Simulation summary

We ran r2SCAN meta-GGA on Pb substituting for Ge in beta-MoGe2 in I4/mmm (1 in 18) and found that its a is 3.344 Å, its c-axis length is 8.287 Å, its mean dopant-site bond length (CN = 10) is 2.818 Å and its per-atom volume change ΔV/V0 is 2.666 %. We ran DFT (PBEsol) on Co7Ge2Si2 in P3m1 and found that its a is 3.869 Å and its c-axis length is 9.684 Å. When Hf2Zn3Ga in Fmmm is calculated with r2SCAN meta-GGA, the a is 6.323 Å, the unit-cell edge length b is 8.512 Å and the c-axis length is 14.74 Å. When MnFe6Ge in P-6m2 is calculated with r2SCAN meta-GGA, the a is 5.246 Å and the c-axis length is 4.265 Å. When a Ta_Zn center in stannite-type Cu2ZnGeSe4 (1 in 4) is calculated with r2SCAN meta-GGA, the a is 5.665 Å, the c-axis length is 11.15 Å, the mean dopant-site bond length (CN = 4) is 2.426 Å and the per-atom volume change ΔV/V0 is 2.685 %. When a Ge_P center (site 1 of 6) in InAlP2 in Cm (1 in 18) is calculated with r2SCAN meta-GGA, the a is 17.74 Å, the unit-cell edge length b is 3.974 Å, the c-axis length is 8.080 Å, the mean dopant-site bond length (CN = 4) is 2.571 Å and the per-atom volume change ΔV/V0 is 0.559 %. When B substituting for C (next to 1 Al and 3 W) in WAlC2 in P3m1 (1 in 18) is calculated with r2SCAN meta-GGA, the a is 3.329 Å, the c-axis length is 5.295 Å, the mean dopant-site bond length (CN = 4) is 2.122 Å and the per-atom volume change ΔV/V0 is 0.666 %. We ran r2SCAN meta-GGA on Al4As3Sb in P3m1 and found that its a is 4.091 Å and its c-axis length is 26.98 Å.